Calculated properties

| formula | space group | case | method | remark | result |
|---|---|---|---|---|---|
| indium gallium zinc oxide (InGaZnO$_{4}$) | No. 10 | nearest-neighbor Al$_\text{Zn}$–N$_\text{O}$ pair, Ga and Zn ordered in rows, charge +1, spin 1/2, on the O site with 2 Ga and 2 Zn at a mean 2.03 Å, about Cs symmetry, nucleus: O with 1 Al at 1.84 Å and 3 In at 2.22 to 2.23 Å, 2.7 Å from the atom with the most spin | HSE06 | - | ¹⁷O principal hyperfine coupling constant (smallest in magnitude) -3.99 MHz; principal component of A(¹⁷O) with the second-largest magnitude -4.05 MHz; largest-magnitude principal value of the ¹⁷O hyperfine tensor -22.6 MHz; core contribution to the ¹⁷O Fermi contact term 4.97 MHz |
| hydroxylated α-cristobalite SiO$_{2}$(101) (single silanols, 4.9 OH/nm²) | - | Al atom (in C2H6AlO; bonded to O and C, and to 2 O of the surface) of the adsorbed product of the step O-AlEt2* + H2O → O-AlEt(OH)* + C2H6 (earlier: AlEt3 monomer binds at O-H and loses Et as C2H6), θ = 0.61 nm⁻² | HSE06 ΔSCF on r2SCAN+rVV10 geometries | not checked against measurements; the product may have lower forms | Al 2p3/2 core-electron binding energy shift (ΔCEBE) from Al attached to 3 C in gaseous Al(C2H5)3 0.63 eV |
| clean Ru(0001) surface | - | C atom (bonded to H and 2 C, and to Ru of the surface; C-C 1.44 Å, C-surface Ru 2.59 Å) of intact adsorbed PhSH, θ = 0.99 nm⁻² | PBEsol ΔSCF on r2SCAN+rVV10 geometries | its lab check passed, but had no case like this; at best metastable, as a reacted form is lower | C 1s XPS peak position on a Fermi-referenced binding-energy scale calibrated with one measured line 284.80 eV |
| hydroxylated monoclinic HfO2(001), with 7.6 bridging OH per nm² | - | etch step *Hf + *OH + HCl(g) + H2O(g) → *Hf-Cl + H2O(g) + H2O(g) (HCl turning OH into H2O, with H2O as the proton's relay), 1.06 nm² cell | ωB97M-V//r2SCAN+rVV10 | not checked against measurements; a better way to the gas may need less | total desorption energy of both gaseous products 2.01 eV |